Calculated properties

Crystal & Symmetry & Functional & Result \\
\hline
AlBa$_2$BiO$_6$ & R$\bar{3}$m & DFT (r2SCAN) & electron density of states mass 0.34 m_e; effective density of conduction states at 300 K 4.9e+18 per cm³; distance to the next conduction band 1.08 eV; hole mass 2.9 m_e; hole density of states mass 2.5 m_e; effective density of valence states at 300 K 9.7e+19 per cm³ \\
CuNaPuTe$_3$ & Cmcm & r2SCAN+rVV10 & electron density of states mass 16 m_e; effective density of conduction states at 300 K 1.6e+21 per cm³; distance to the next conduction band of its spin 0.00 eV; hole mass 3.6 m_e; hole density of states mass 4.1 m_e; effective density of valence states at 300 K 2.1e+20 per cm³ \\
C$_{13}$H$_{12}$Cl$_2$N$_2$OZn & P$\bar{1}$ & r2SCAN+rVV10 & electron density of states mass 8.3 m_e; effective density of conduction states at 300 K 6e+20 per cm³; distance to the next conduction band 0.07 eV; hole mass 7.2 m_e; hole density of states mass 7.9 m_e; effective density of valence states at 300 K 5.6e+20 per cm³ \\
cubic Rb$_2$LiRuF$_6$ & Fm$\bar{3}$m & DFT (r2SCAN) & electron density of states mass 35 m_e; effective density of conduction states at 300 K 5.2e+21 per cm³; distance to the next conduction band of its spin 1.42 eV; hole mass 12 m_e; hole density of states mass 11 m_e; effective density of valence states at 300 K 8.6e+20 per cm³ \\
K2Cu2GeS4 & P2/c & DFT (r2SCAN) & electron density of states mass 0.46 m_e; effective density of conduction states at 300 K 7.9e+18 per cm³; distance to the next conduction band 0.37 eV; hole mass 2.8 m_e; hole density of states mass 8.5 m_e; effective density of valence states at 300 K 6.2e+20 per cm³ \\
B$_9$Cs$_4$Se$_9$ & P$\bar{1}$ & r2SCAN+rVV10 & electron density of states mass 4.3 m_e; effective density of conduction states at 300 K 2.2e+20 per cm³; distance to the next conduction band 0.01 eV; hole mass 1.7 m_e; hole density of states mass 1.8 m_e; effective density of valence states at 300 K 6.1e+19 per cm³ \\
CsYbI3 & Pnma & r2SCAN+rVV10 & electron density of states mass 1.1 m_e; effective density of conduction states at 300 K 2.9e+19 per cm³; distance to the next conduction band 0.00 eV; hole density of states mass 45 m_e; effective density of valence states at 300 K 7.5e+21 per cm³; distance to the next valence band 0.00 eV \\
Ga$_2$S$_3$ & P2$_1$/c & DFT (r2SCAN) & electron density of states mass 1.0 m_e; effective density of conduction states at 300 K 2.7e+19 per cm³; distance to the next conduction band 0.05 eV; hole mass 1.4 m_e; hole density of states mass 1.5 m_e; effective density of valence states at 300 K 4.5e+19 per cm³ \\
Li$_{14}$N$_6$O$_3$P$_2$ & P$\bar{3}$ & DFT (r2SCAN) & electron density of states mass 0.66 m_e; effective density of conduction states at 300 K 1.3e+19 per cm³; distance to the next conduction band 0.54 eV; hole mass 3.2 m_e; hole density of states mass 11 m_e; effective density of valence states at 300 K 9.8e+20 per cm³ \\
O$_4$TiZr & P2$_1$2$_1$2 & DFT (r2SCAN) & electron density of states mass 5.1 m_e; effective density of conduction states at 300 K 2.9e+20 per cm³; distance to the next conduction band 0.06 eV; hole mass 3.1 m_e; hole density of states mass 4.7 m_e; effective density of valence states at 300 K 2.6e+20 per cm³ \\
Al$_2$BePo$_4$ & I$\bar{4}$ & r2SCAN+rVV10 & electron density of states mass 0.14 m_e; effective density of conduction states at 300 K 1.4e+18 per cm³; distance to the next conduction band 0.35 eV; hole mass 0.43 m_e; hole density of states mass 1.3 m_e; effective density of valence states at 300 K 3.6e+19 per cm³ \\
KLaTeSe & R3m & r2SCAN+rVV10 & electron density of states mass 1.6 m_e; effective density of conduction states at 300 K 5e+19 per cm³; distance to the next conduction band 0.94 eV; hole mass 0.97 m_e; hole density of states mass 1.8 m_e; effective density of valence states at 300 K 5.9e+19 per cm³ \\
AlCa$_3$N$_3$ & Cmce & DFT (r2SCAN) & electron density of states mass 1.6 m_e; effective density of conduction states at 300 K 5e+19 per cm³; distance to the next conduction band 0.30 eV; hole mass 1.7 m_e; hole density of states mass 2.6 m_e; effective density of valence states at 300 K 1e+20 per cm³ \\
CoF$_6$InLi & P4$_2$nm & r2SCAN+U & electron density of states mass 0.59 m_e; effective density of conduction states at 300 K 1.1e+19 per cm³; distance to the next conduction band of its spin 0.46 eV; hole density of states mass 31 m_e; effective density of valence states at 300 K 4.3e+21 per cm³; distance to the next valence band of its spin 0.00 eV \\
CoIrKS$_3$ & P2$_1$/m & DFT (r2SCAN) & electron density of states mass 9.4 m_e; effective density of conduction states at 300 K 7.2e+20 per cm³; distance to the next conduction band of its spin 0.19 eV; hole mass 5.5 m_e; hole density of states mass 6.9 m_e; effective density of valence states at 300 K 4.6e+20 per cm³ \\
Cs8I3Br5 & R-3m & r2SCAN+rVV10 & electron density of states mass 0.37 m_e; effective density of conduction states at 300 K 5.7e+18 per cm³; distance to the next conduction band 0.33 eV; hole mass 6.8 m_e; hole density of states mass 8.4 m_e; effective density of valence states at 300 K 6.1e+20 per cm³ \\
KMnNaO$_2$ & Cccm & r2SCAN+U & electron density of states mass 0.41 m_e; effective density of conduction states at 300 K 6.7e+18 per cm³; distance to the next conduction band of its spin 2.28 eV; hole mass 16 m_e; hole density of states mass 19 m_e; effective density of valence states at 300 K 2.1e+21 per cm³ \\
Cl$_6$SnTl$_2$Zn & P1 & r2SCAN+rVV10 & electron density of states mass 1.5 m_e; effective density of conduction states at 300 K 4.6e+19 per cm³; distance to the next conduction band 0.53 eV; hole mass 1.2 m_e; hole density of states mass 2.4 m_e; effective density of valence states at 300 K 9.1e+19 per cm³ \\
GeI$_2$Y$_2$ & R$\bar{3}$m & r2SCAN+rVV10 & electron density of states mass 1.9 m_e; effective density of conduction states at 300 K 6.7e+19 per cm³; distance to the next conduction band 2.36 eV; hole mass 0.92 m_e; hole density of states mass 2.0 m_e; effective density of valence states at 300 K 6.9e+19 per cm³ \\
Be$_2$S$_3$Zn & Fdd2 & DFT (r2SCAN) & electron density of states mass 0.44 m_e; effective density of conduction states at 300 K 7.3e+18 per cm³; distance to the next conduction band 0.94 eV; hole mass 0.78 m_e; hole density of states mass 1.6 m_e; effective density of valence states at 300 K 5e+19 per cm³ \\
Ba$_2$F$_8$W & C2/m & r2SCAN+U & electron density of states mass 11 m_e; effective density of conduction states at 300 K 9e+20 per cm³; distance to the next conduction band of its spin 1.99 eV; distance to the conduction bottom of the other spin 0.97 eV; hole mass 19 m_e; hole density of states mass 11 m_e \\
LaAtBr2 & P21/m & r2SCAN+rVV10 & electron density of states mass 11 m_e; effective density of conduction states at 300 K 9.7e+20 per cm³; distance to the next conduction band 0.00 eV; hole mass 1.5 m_e; hole density of states mass 1.6 m_e; effective density of valence states at 300 K 5.1e+19 per cm³ \\
C12H14N8S2 & C2/c & r2SCAN+rVV10 & electron density of states mass 5.2 m_e; effective density of conduction states at 300 K 2.9e+20 per cm³; distance to the next conduction band 0.00 eV; hole mass 4.3 m_e; hole density of states mass 5.4 m_e; effective density of valence states at 300 K 3.2e+20 per cm³ \\
ClO₉ReS₂ & P1̄ & r2SCAN+rVV10 & electron density of states mass 17 m_e; effective density of conduction states at 300 K 1.7e+21 per cm³; distance to the next conduction band 0.00 eV; hole mass 20 m_e; hole density of states mass 16 m_e; effective density of valence states at 300 K 1.7e+21 per cm³ \\
C$_{10}$H$_9$F$_3$N$_2$O & P2$_1$ & r2SCAN+rVV10 & electron density of states mass 7.2 m_e; effective density of conduction states at 300 K 4.9e+20 per cm³; distance to the next conduction band 0.00 eV; hole density of states mass 26 m_e; effective density of valence states at 300 K 3.3e+21 per cm³; distance to the next valence band 0.00 eV \\
As$_2$O$_7$Ti & C2/c & DFT (r2SCAN) & electron density of states mass 1.9 m_e; effective density of conduction states at 300 K 6.4e+19 per cm³; distance to the next conduction band 0.09 eV; hole mass 3.9 m_e; hole density of states mass 5.5 m_e; effective density of valence states at 300 K 3.2e+20 per cm³ \\
GeSi & Pmma & DFT (r2SCAN) & electron density of states mass 0.77 m_e; effective density of conduction states at 300 K 1.7e+19 per cm³; distance to the next conduction band 0.00 eV; hole mass 0.24 m_e; hole density of states mass 0.40 m_e; effective density of valence states at 300 K 6.3e+18 per cm³ \\
CuPS$_4$Sr & I$\bar{4}$ & r2SCAN+rVV10 & electron density of states mass 5.5 m_e; effective density of conduction states at 300 K 3.2e+20 per cm³; distance to the next conduction band 0.73 eV; hole mass 4.4 m_e; hole density of states mass 9.8 m_e; effective density of valence states at 300 K 7.7e+20 per cm³ \\
BrCaSe & C2/m & r2SCAN+rVV10 & electron density of states mass 2.8 m_e; effective density of conduction states at 300 K 1.2e+20 per cm³; distance to the next conduction band 1.61 eV; hole mass 1.2 m_e; hole density of states mass 2.8 m_e; effective density of valence states at 300 K 1.2e+20 per cm³ \\
Li$_4$MnO$_6$Rh & C2 & r2SCAN+U & electron density of states mass 5.3 m_e; effective density of conduction states at 300 K 3.1e+20 per cm³; distance to the next conduction band of its spin 1.62 eV; hole mass 3.5 m_e; hole density of states mass 3.2 m_e; effective density of valence states at 300 K 1.5e+20 per cm³ \\
AuKO$_2$ & Cmcm & DFT (r2SCAN) & electron density of states mass 2.5 m_e; effective density of conduction states at 300 K 9.9e+19 per cm³; distance to the next conduction band 0.00 eV; hole mass 2.7 m_e; hole density of states mass 5.1 m_e; effective density of valence states at 300 K 2.9e+20 per cm³ \\
Cr$_2$O$_8$RbSc & C2/m & DFT (r2SCAN) & electron density of states mass 2.0 m_e; effective density of conduction states at 300 K 7.1e+19 per cm³; distance to the next conduction band 0.14 eV; hole mass 3.7 m_e; hole density of states mass 5.1 m_e; effective density of valence states at 300 K 2.9e+20 per cm³ \\